Calculated properties

ZrC (Fm-3m), Co on Zr's site
functional: r2SCAN
partial charge on cobalt from Bader analysis: 0.78 e
local magnetic moment on Co: 0 Bohr magnetons
V_rel: -7.4 Å^3
closest Co-C contact: 2.31 Å

clean Co(0001), surface Co atom (bonded to H and 9 Co, and to Ge of the adsorbate; 0.1 Å above the adsorbate-free surface's top heavy atom; one of 2 alike) beside the adsorbed product of the step GeH4 → GeH3* + H*, adsorbed at an areal density of 1.19/nm²
functional: r²SCAN on r²SCAN+rVV10 geometries
remark: the product may have lower forms
ground-state q_Bader(Co): -0.05 e
final-state Bader charge of Co, including the core-hole charge: -0.12 e
on-site spin magnetic moment μs of Co (ground state, no core hole): 1.49 Bohr magnetons
local spin magnetic moment on Co in the core-hole state: 0.35 Bohr magnetons

bare AlN(10-10) surface, Co atom (in C12H10Co2O6; bonded to 6 C) of reacted dicobalt hexacarbonyl tert-butylacetylene (rearranged), adsorbed at an areal density of 0.59/nm²
functional: r²SCAN on r²SCAN+rVV10 geometries
remark: other products may be lower; less sure, as electrons probably drifted into a level that the hole pulls down
final-state Bader charge of Co, including the core-hole charge: 0.48 e
adsorbate Bader electron gain in the core-hole state (overstates charge transfer): 0.41

an extra Co atom in amorphous Na2Si2O5, charge -1, mean over cells' lowest sites
functional: r2SCAN
remark: a learned potential made the glass
Bader partial charge of cobalt: 0.28 e
net spin moment: 2 Bohr magnetons

sp²-bonded amorphous BN with a single Co interstitial, for q = -1, averaged over cells with only the lowest-energy site of each counted
functional: r2SCAN
remark: the glass is a bond-switching model; the guest binds to a flaw of the glass in some cells
Bader partial charge of cobalt: 0.63 e
net spin moment: 2 Bohr magnetons

single interstitial Co atom in a-Nb2O5, for q = +1, averaged over cells with only the lowest-energy site of each counted
functional: r2SCAN
remark: a learned potential made the glass; an electronic state is unsure
Bader partial charge of cobalt: 1.14 e
net spin moment: 2 Bohr magnetons

single interstitial Co atom in a-Al2SiO5, for q = +3, averaged over cells with only the lowest-energy site of each counted
functional: r2SCAN
remark: a learned potential made the glass; charge or spin leaves the guest in some cells
Bader partial charge of cobalt: 1.52 e
net spin moment: 3 Bohr magnetons

bare (0001) face of beta-Si3N4, Co atom (in C12H9Co2O6; bonded to 5 C and Co; one of 2 alike) of reacted dicobalt hexacarbonyl tert-butylacetylene (split into C12H9Co2O6 (on N and Si) and H (on N)), adsorbed at an areal density of 0.67/nm²
functional: r²SCAN on r²SCAN+rVV10 geometries
remark: the surface is metastable, as it has a lower form; other products may be lower
ground-state q_Bader(Co): 0.60 e
final-state Bader charge of Co, including the core-hole charge: 0.41 e
adsorbate Bader electron gain in the core-hole state (overstates charge transfer): 0.28
highest minus lowest initial-state Co 2p3/2 core-level shift (CLS) among like atoms: 0.07 eV